{"formula": "H6O2TeCl6", "sg": "R-3", "xc": "TASK", "calculated energy band gap [eV]": 3.64}